formula  system  method  remark  result
gas-phase dissociative ionization e⁻ + Hf(NMe2)2(OEt) → Hf(NMe2)(OEt) + NMe2⁺ + 2 e⁻  -  r²SCAN-D4//ωB97X-D3(BJ)  not checked against measurements; a ground state's spin is unsure; the ion is taken intact, though it has a lower isomer  thermochemical threshold at 0 K 12.57 eV
P solute at the Σ5(001) twist GB in bcc Mo  1.01 solute atoms per nm²  r²SCAN  this method missed its lab check  segregation energy at the most stable site, relative to the most stable site in bulk Mo (negative = bound) -1.78 eV
a free-standing (100) film of 8 cation layers cut from tetragonal (P42/nmc) ZrO2  indexed on a 3.6 × 3.6 × 5.2 Å cell, with 3 HF taken up on each face per 37 Å² cell  r²SCAN+rVV10  not checked against measurements; it may have no barrier to the lower form; only metastable  surface energy γ (mean of both faces, relative to the crystal and free HF at 0 K) -0.76 J m-2; excess energy over the bulk monoclinic (P21/c) polymorph and free HF molecules at 0 K -161.1 meV per cation; ΔE above the lowest-energy configuration found for the same film 12 meV per cation
an isolated pair of neutral Na and Pd atoms  lowest electronic state found, relative to the separate atoms  scalar-relativistic MP2  not checked against measurements  interatomic potential energy U(r) at r = 1.2 Å 34.08 eV; interatomic potential energy U(r) at r = 1.3 Å 21.44 eV; interatomic potential energy U(r) at r = 1.4 Å 13.55 eV; interatomic potential energy U(r) at r = 1.5 Å 8.535 eV; interatomic potential energy U(r) at r = 1.6 Å 5.333 eV; interatomic potential energy U(r) at r = 1.8 Å 1.873 eV
CuAu-type GaInAs₂  gallium-site copper (Cu_Ga), an ordered alloy, in its lowest form at each charge  HSE  not checked against measurements  ΔE_form at ε_vol = -1.5% (hydrostatic), q = -2, E_F at VBM -25 meV; ΔE_form at ε_vol = +1.5% (hydrostatic), q = -2, E_F at VBM 22 meV; formation energy at -2% (001) biaxial strain relative to the unstrained crystal, charge state -2, Fermi level at the valence band maximum -172 meV; strain-induced shift in formation energy, uniaxial stress along tetragonal [100], -1% strain, q = -2, E_F = E_VBM -116 meV; strain-induced shift in formation energy, uniaxial stress along tetragonal [100], +1% strain, q = -2, E_F = E_VBM -36 meV
(0001) surface of β-Si₃N₄ terminated by F (6.0 nm⁻²) and NH (6.0 nm⁻²)  etch step (*N)2SiF2 + HF(g) → (*N)SiF3 + *NH (HF breaking the Si-N back bond; once the site has reacted with 1 HF; the site also has a dative bond to *NH2), 1.50 nm² cell  transition-state theory on r²SCAN+rVV10  this method missed its lab check on barriers  log10 of the rate of passage through the TS in s⁻¹ per free site from the gas-phase reactant at 1 Torr and 25 °C -5.9; log10 of the rate of passage through the TS in s⁻¹ per free site from the gas-phase reactant at 1 Torr and 250 °C -2.4; log10 of the rate of passage through the TS in s⁻¹ per free site from the gas-phase reactant at 1 Torr and 600 °C -0.5
bare Si(100), with buckled dimers (p(2×2))  Ta atom (in Cl4Ta; bonded to 4 Cl, and to Si of the surface) of reacted TaCl5 (split into Cl4Ta (on Si) and Cl (on Si)), coverage 0.85 per nm²  HSE06 ΔSCF on r²SCAN+rVV10 geometries  not checked against measurements; other products may be lower; less sure, as electrons probably drifted into a level that the hole pulls down; less sure for a transition metal in a compound  shift in Ta 4f7/2 core ionisation energy relative to tantalum attached to 5 Cl in TaCl₅ gas -3.62 eV
SF₆/a-SiO₂ with 4.1 surface Si-CH₃ groups per nm²  coverage 0.69 per nm², intact  RPBE-D3//r²SCAN+rVV10  not checked against measurements; one small patch, and a learned potential made the glass  E_ads (negative for stable adsorption) -0.28 eV
zinc blende AlN with Yb on 25% of the cation sites  stress-free, one quasi-random Al36Yb12N48 cell  r²SCAN+rVV10  not checked against measurements  unit-cell edge length a 4.556 angstrom
amorphous InGaZnO₄ quenched at 270 K/ps  O atom (bonded to 1 In and 2 Ga; 3.21 Å from the defect) at an O vacancy holding two H (charge 0; as two H on metals; the missing O was bonded to 2 In, 1 Ga and 1 Zn; nearest metals Ga at 1.8 Å, In at 2.2 Å, In at 2.3 Å, Zn at 2.3 Å and In at 3.6 Å)  r²SCAN  such values missed their lab check; a learned potential made the glass  C_Q(¹⁷O) 4.51 MHz; EFG tensor asymmetry 0.66
gas-phase electron-impact dissociative ionization GaCl(NH₂) + e⁻ → Cl⁺ + Ga(NH₂) + 2e⁻  -  ωB97M-V//ωB97X-D3(BJ)  not checked against measurements  thermochemical threshold at 0 K 15.37 eV
single Cr atom adsorbed on a suspended 2H-MoTe₂ monolayer  -  HSE  the defect holds the carrier little better than the perfect sheet does; the same atoms are lower as another defect; such values missed their lab check  (0/1-) charge transition level above the VBM 1.60 eV; (0/1-) charge transition level below the CBM -0.03 eV; (0/-1) transition level referenced to vacuum -3.62 eV
clean W(110)  ordered monolayer of the phosphonic acid C2H7O3P (R-PO(OH)2 → RPO3H* + ½ H2, R = ethyl)  BEEF-vdW on rev-vdW-DF2 geometries  not checked against measurements; a small difference, which magnifies errors  grafting energy per additional molecule between grafting densities of 3.54 and 4.04 nm⁻² (negative = favourable) -1.6 eV; grafting energy per additional molecule between grafting densities of 4.04 and 4.72 nm⁻² (negative = favourable) -2.9 eV
NMe3 adsorbed on Ru(0001), with a full layer of H in fcc hollows  coverage 0.99 per nm², intact  rev-vdW-DF2  not checked against measurements  E_ads (negative for stable adsorption) -0.61 eV
reaction 4 [Al(N(CH3)2)3]2(g) + RuCl2(CO)3(g) → RuAl6(s) + 2 AlCl(g) + 12 HN(CH3)2(g) + 12 CH3NCH2(g) + 3 CO(g)  -  RPBE//rev-vdW-DF2  this method missed its lab check, putting depositions too far uphill  ZPE-uncorrected reaction energy (electronic energies only) 18.40 eV; reaction free energy at 200 °C with each gas at 1 bar -2.44 eV; reaction free energy at 300 °C with each gas at 1 bar -6.43 eV; reaction free energy at 400 °C with each gas at 1 bar -10.38 eV
pseudomorphic Rh/Al(111)  2 monolayers  r²SCAN+rVV10  -  workfunction 5.02 eV; shortest bond from the contact layer to a substrate Al atom 2.50 angstrom; top-layer spin magnetic moment per atom (Hirshfeld, absolute value) 1.19 Bohr magnetons; first moment of the top layer's d-projected DOS relative to E_F -1.63 eV